* SnGe2Si5C4 (Pm): DFT (r2SCAN) electronic DOS in a window of about ±0.4 eV centered on the Fermi energy 0.181 states/eV per atom
* SnSiC2 (P63mc), (11-20) surface, 6.7 Å film: RPBE ionization energy 4.74 eV
* GaInS$_{3}$ (Cm), (010) surface, 3.8 Å film: DFT-PBEsol electron affinity 3.98 eV
* RuMoIr2Si8 (P2/m): DFT-PBE electronic DOS in a window of about ±0.4 eV centered on the Fermi energy 0.378 states/eV per atom
* AlGaO$_{3}$ (R$\bar{3}$), (0001) surface, 17.7 Å film: HSE06@PBE electron affinity 2.34 eV
* α-Si3N4 (P31c), C substituting for N (site 2 of 4), 1 in 16: TPSS M$_{tot}$ per cell 1 μB, highest spin moment of any atom 0.369 μB
* ordered Hf$_{0.25}$Zr$_{0.25}$Ti$_{0.5}$O$_{2}$ (Pm): DFT-PBEsol average high-frequency dielectric constant 3.752, isotropically averaged refractive index n(λ → ∞) 1.937
* ZnSiAsBi (R3m), (11$\bar{2}$0) surface, 6.2 Å film: DFT-PBEsol average nearest-neighbor distance 2.441 Å, z$_{max}$ − z$_{min}$ of the slab's atomic positions 4.609 Å, minimum interatomic distance 2.334 Å
* Pt$_{3}$SSe$_{3}$Te$_{2}$ (P3m1), point defect Bi$_{\mathrm{Se}}$ (site 3 of 3), 1 in 12: optB88-vdW (remark: doubtful: it includes the strain energy of another functional's geometry) ΔE$_{sub}$ 0.38 eV
* HfRb$_{2}$I$_{3}$Cl$_{3}$ (Fmm2): HSEsol theoretical VBM–CBM gap 3.34 eV
* CaF$_{2}$ (calcium fluoride) (Fm$\bar{3}$m): DFT-PBEsol heat of formation -3.94 eV per atom; vs lab value: formation enthalpy = -291.5 kcal/mol, or -4.214 eV/atom (298 K)
* Pb$_{3}$La$_{5}$ (P6$_{3}$/mcm), point defect K$_{\mathrm{La}}$ (8-fold site), 1 in 20: DFT-PBEsol electronic DOS in a window of about ±0.4 eV centered on the Fermi energy 0.999 states/eV per atom
* tetragonal Ru2CoPtAl4 (P4/mmm): DFT-PBEsol (remark: without LO-TO splitting) highest-frequency Γ mode without LO–TO splitting 405 1/cm
* CdZnTe2 (R3m), (11-20) surface, 6.8 Å film: HSE06@PBE electron affinity 3.49 eV
* BiLiI$_{4}$ (Imma): DFT-PBE heat of formation -0.84 eV per atom
* InBNSb (P3m1), (11$\bar{2}$0) surface, 3.6 Å film: rev-vdW-DF2 theoretical smallest direct gap 0.473 eV